Calculated properties

cubic RbCsSe (F-43m, No. 216) by PBEsol (remark: without LO-TO splitting) => maximum zone-center phonon frequency (no LO-TO splitting) 94 cm-1
HfCuAl (P4/nmm) by SevenNet-l3i5 (machine-learned potential) (remark: without LO-TO splitting) => maximum zone-center phonon frequency (no LO-TO splitting) 323 cm-1
tetragonal ordered W0.5Mo0.5Rh (P4/mmm, No. 123) by SOGGA (remark: without LO-TO splitting) => maximum zone-center phonon frequency (no LO-TO splitting) 228 cm-1
YSeF (P-6m2) by PBEsol (remark: without LO-TO splitting) => maximum zone-center phonon frequency (no LO-TO splitting) 341 cm-1
RbAgGaF5 (Pmmm), on the lattice of RbKGaF5 by PBEsol (remark: without LO-TO splitting) => maximum zone-center phonon frequency (no LO-TO splitting) 500 cm-1
GeC2N4 (Pn-3m), on the lattice of SiC2N4 by HSE06 (remark: without LO-TO splitting) => maximum zone-center phonon frequency (no LO-TO splitting) 2686 cm-1
Sc3RuAg2 (P4/mmm), -1% uniaxial strain along [001] by HSE06 (remark: without LO-TO splitting) => maximum zone-center phonon frequency (no LO-TO splitting) 311 cm-1
NiCu2 (I4/mmm) by BEEF-vdW (remark: without LO-TO splitting) => maximum zone-center phonon frequency (no LO-TO splitting) 235 cm-1
cubic RaRbF6 (Pm-3, No. 200), uniaxial strain ε = +2% along [001] by r2SCAN (remark: without LO-TO splitting) => maximum zone-center phonon frequency (no LO-TO splitting) 322 cm-1
cubic Cr2WV (Fm-3m, No. 225) by PET-OMAD-S (machine-learned potential) (remark: without LO-TO splitting) => maximum zone-center phonon frequency (no LO-TO splitting) 291 cm-1
hexagonal AuAgY2Te (P-6m2, No. 187), under an applied pressure of 1.5 GPa by HSE06 (remark: without LO-TO splitting) => maximum zone-center phonon frequency (no LO-TO splitting) 198 cm-1
CuSiSbS (R3m) by PBEsol (remark: without LO-TO splitting) => maximum zone-center phonon frequency (no LO-TO splitting) 529 cm-1
tetragonal Al2AgAsTe2 (I-4m2, No. 119) by PBEsol (remark: without LO-TO splitting) => maximum zone-center phonon frequency (no LO-TO splitting) 358 cm-1
tetragonal Pd3W (I4/mmm, No. 139), uniaxial strain ε = +1% along [110] by r2SCAN (remark: without LO-TO splitting) => maximum zone-center phonon frequency (no LO-TO splitting) 229 cm-1
rhombohedral MoW4Ta2 (R-3m, No. 166) by r2SCAN (remark: without LO-TO splitting) => maximum zone-center phonon frequency (no LO-TO splitting) 240 cm-1
trigonal HfVS3Se (P3m1, No. 156) by r2SCAN+rVV10 (remark: without LO-TO splitting) => maximum zone-center phonon frequency (no LO-TO splitting) 348 cm-1
tetragonal Pb2BeMgAs4 (I-4, No. 82) by PBEsol (remark: without LO-TO splitting) => maximum zone-center phonon frequency (no LO-TO splitting) 505 cm-1
tetragonal Zn3CaGe (P4mm, No. 99) by HSE06 (remark: without LO-TO splitting) => maximum zone-center phonon frequency (no LO-TO splitting) 213 cm-1
Ba3GaO4F (I4/mcm) by SevenNet-l3i5 (machine-learned potential) (remark: without LO-TO splitting) => maximum zone-center phonon frequency (no LO-TO splitting) 602 cm-1
L12 SnNi3 (Pm-3m, No. 221), (001) in-plane biaxial strain of +1.5% by HSE06 (remark: without LO-TO splitting) => maximum zone-center phonon frequency (no LO-TO splitting) 254 cm-1
rhombohedral KBrCl2 (R-3m, No. 166) by PBEsol (remark: without LO-TO splitting) => maximum zone-center phonon frequency (no LO-TO splitting) 273 cm-1
K2CdBr2Cl2 (C2/m), -1.5% biaxial strain in the (001) plane by PET-OMAD-S (machine-learned potential) (remark: without LO-TO splitting) => maximum zone-center phonon frequency (no LO-TO splitting) 223 cm-1
tetragonal CdSiN2 (I-42d, No. 122) by r2SCAN (remark: without LO-TO splitting) => maximum zone-center phonon frequency (no LO-TO splitting) 923 cm-1
RuPSe (P21/c), +2.25% biaxial strain in the (001) plane, other dimensions held by r2SCAN (remark: without LO-TO splitting) => maximum zone-center phonon frequency (no LO-TO splitting) 352 cm-1
RbLiWO4 (I-4), -1.2% uniaxial strain along [001] by LDA (remark: without LO-TO splitting) => maximum zone-center phonon frequency (no LO-TO splitting) 960 cm-1
cubic Sr3AsBr3 (Pm-3m, No. 221) by PET-MAD-S 1.6 (machine-learned potential) (remark: without LO-TO splitting) => maximum zone-center phonon frequency (no LO-TO splitting) 151 cm-1
rhombohedral ordered GeS0.8Se0.2 (R-3m, No. 166) by r2SCAN (remark: without LO-TO splitting) => maximum zone-center phonon frequency (no LO-TO splitting) 250 cm-1
monoclinic Sn2ZrSe6 (C2/m, No. 12) by rVV10 (remark: without LO-TO splitting) => maximum zone-center phonon frequency (no LO-TO splitting) 227 cm-1
tetragonal Pt8Ta (I4/mmm, No. 139), uniaxial strain ε = +1.6% along [100] by GFN1-xTB (tight binding) (remark: without LO-TO splitting) => maximum zone-center phonon frequency (no LO-TO splitting) 155 cm-1
cubic V4GeTe8 (F-43m, No. 216) by PBEsol (remark: without LO-TO splitting) => maximum zone-center phonon frequency (no LO-TO splitting) 295 cm-1
monoclinic BiAl4InSb4 (Cm, No. 8) by r2SCAN (remark: without LO-TO splitting) => maximum zone-center phonon frequency (no LO-TO splitting) 315 cm-1
orthorhombic SiGe5 (Imm2, No. 44) by r2SCAN (remark: without LO-TO splitting) => maximum zone-center phonon frequency (no LO-TO splitting) 395 cm-1